amorphous InGaZnO4, O atom (bonded to 1 In, 1 Ga and 1 Zn; to 1 In, 1 Ga and 2 Zn without the defect; 2.68 Å from the defect) at an O vacancy (charge +2; the missing O was bonded to 3 In and 1 Ga; nearest metals Ga at 2.1 Å, In at 2.3 Å, In at 2.4 Å, In at 2.5 Å and Zn at 3.1 Å) | HSE06 on r2SCAN geometries (remark: such values missed their lab check; a learned potential made the glass; includes a lasting rearrangement of the glass) | ¹⁷O NMR quadrupolar coupling parameter C_Q: 5.77 MHz
alpha-quartz silicon(IV) oxide, magnesium–nitrogen defect pair (Mg<sub>Si</sub>–N<sub>O</sub>), charge -1, spin 1, about C1 symmetry, nucleus: N with 1 Si at 1.76 Å and 1 Mg at 2.12 Å, part of the defect and with the most spin | DFT-HSE06 | isotropic part of the nitrogen-14 hyperfine tensor: 16.4 MHz | axial part b of the ¹⁴N hyperfine interaction (A∥ = a<sub>iso</sub> + 2b): -22.0 MHz | ¹⁴N quadrupole coupling constant e²qQ/h: -5.57 MHz | EFG asymmetry parameter η: 0.01 | Voronoi spin population of the atom: 1.815 electrons | N<sub>s</sub>↑ − N<sub>s</sub>↓ in the atom's PAW sphere: 0.035 electrons